Calculated properties

compound  case  method  remark  intrinsic coercive field for forward switching, from the steepest slope of the energy path [MV/cm]  E<sub>c</sub> (intrinsic, max. path slope, backward) [MV/cm]
ZrO<sub>2</sub> (polar orthorhombic Pca2₁) doped with Er on 6.25% of the cation sublattice and charge-balanced by vacancies on 1.56% of O sites  (001) film with ε<sub>xx</sub> = ε<sub>yy</sub> = +2% in the film plane, one Zr<sub>30</sub>Er<sub>2</sub>O<sub>63</sub> SQS supercell, homogeneous reversal via space group Pbcm, O atoms traversing the cation planes  r2SCAN  the same calculation in r2SCAN+rVV10 missed its lab check; real films switch at far lower fields  15.8  15.1
beryllium- and titanium-codoped wurtzite GaN, with 4.17% and 4.17% of cation sites occupied, respectively  zero pressure, single Ga<sub>44</sub>Be<sub>2</sub>Ti<sub>2</sub>N<sub>48</sub> SQS realization, uniform (no nucleation or domain walls) switching through the layered hexagonal structure  r2SCAN  the same calculation in r2SCAN+rVV10 missed its lab check; real films switch at far lower fields  34.3  33.7
polar orthorhombic (Pca21) ZrO2 with Gd on 12.5% of the cation sites and F on 6.25% of the anion sites  stress-free, one quasi-random Zr28Gd4O60F4 cell, uniform polarization reversal through the tetragonal structure  LDA  the same calculation in r2SCAN+rVV10 missed its lab check; the tetragonal structure is distorted; real films switch at far lower fields  15.7  14.8
polar orthorhombic (Pca21) ZrO2 with Ge on 3.12% of the cation sites and Ce on 3.12% of the cation sites  stress-free, one quasi-random Zr30GeCeO64 cell, uniform polarization reversal with the polar and spacer layers swapping roles  LDA  the same calculation in r2SCAN+rVV10 missed its lab check; real films switch at far lower fields  7.7  8.5
cation-codoped polar orthorhombic Hf<sub>0.5</sub>Zr<sub>0.5</sub>O<sub>2</sub> containing La (6.25% of cation sites) and Ta (6.25% of cation sites)  (001) film with ε<sub>xx</sub> = ε<sub>yy</sub> = +2% in the film plane, one Hf<sub>14</sub>Zr<sub>14</sub>La<sub>2</sub>Ta<sub>2</sub>O<sub>64</sub> SQS supercell, homogeneous reversal via space group Pbcm, O atoms traversing the cation planes  r2SCAN  the same calculation in r2SCAN+rVV10 missed its lab check; real films switch at far lower fields  16.4  16.0
polar Pca2₁ phase of Hf<sub>0.5</sub>Zr<sub>0.5</sub>O<sub>2</sub> with 6.25 cat.% Sn  -2% biaxially strained (111) film, disorder represented by a single Hf<sub>15</sub>Zr<sub>15</sub>Sn<sub>2</sub>O<sub>64</sub> SQS, concerted polarization flip along the tetragonal pathway  r2SCAN+rVV10  this method missed its lab check; real films switch at far lower fields  11.3  11.1
ZrO<sub>2</sub> in the polar orthorhombic Pca2_1 structure with Mg replacing 3.12% of the cations and O vacancies on 1.56% (compensating) and 3.12% (uncompensated) of the O sites  fully relaxed at zero stress, one Zr<sub>31</sub>MgO<sub>61</sub> special quasirandom structure, uniform switching path that exchanges the polar and spacer layers  r2SCAN+rVV10  this method missed its lab check; real films switch at far lower fields  7.1  3.3
HfO<sub>2</sub> (polar orthorhombic Pca2₁) doped with Gd on 6.25% of the cation sublattice and charge-balanced by vacancies on 1.56% of O sites  -3% biaxially strained (111) film, disorder represented by a single Hf<sub>30</sub>Gd<sub>2</sub>O<sub>63</sub> SQS, concerted polarization flip along the tetragonal pathway  r2SCAN+rVV10  this method missed its lab check; real films switch at far lower fields  6.2  7.1
w-Al<sub>0.67</sub>Sc<sub>0.33</sub>N:Y with Y at 16.7% of cation sites  Al<sub>24</sub>Sc<sub>16</sub>Y<sub>8</sub>N<sub>48</sub> SQS (one configuration), (0001) film strained biaxially by +2%, homogeneous +P to -P or reverse switching through the layered hexagonal structure  LDA  the same calculation in r2SCAN+rVV10 missed its lab check; real films switch at far lower fields  8.3  8.2
calcium- and silicon-codoped wurtzite Al<sub>0.75</sub>Sc<sub>0.25</sub>N, with 4.17% and 4.17% of cation sites occupied, respectively  zero pressure, single Al<sub>32</sub>Sc<sub>12</sub>Si<sub>2</sub>Ca<sub>2</sub>N<sub>48</sub> SQS realization, uniform (no nucleation or domain walls) switching through the layered hexagonal structure  r2SCAN+rVV10  this method missed its lab check; real films switch at far lower fields  19.5  17.2
polar Pca2₁ phase of Hf<sub>0.5</sub>Zr<sub>0.5</sub>O<sub>2</sub> with 12.5 cat.% Ce  -2% biaxially strained (001) film, disorder represented by a single Hf<sub>14</sub>Zr<sub>14</sub>Ce<sub>4</sub>O<sub>64</sub> SQS, concerted polarization flip along the tetragonal pathway  r2SCAN  the same calculation in r2SCAN+rVV10 missed its lab check; real films switch at far lower fields  10.6  9.6
polar orthorhombic (Pca21) HfO2 with Ba on 3.12% of the cation sites and Ta on 6.25% of the cation sites  stress-free, one quasi-random Hf29Ta2BaO64 cell, uniform polarization reversal with the polar and spacer layers swapping roles  PBEsol  the same calculation in r2SCAN+rVV10 missed its lab check; real films switch at far lower fields  13.4  11.5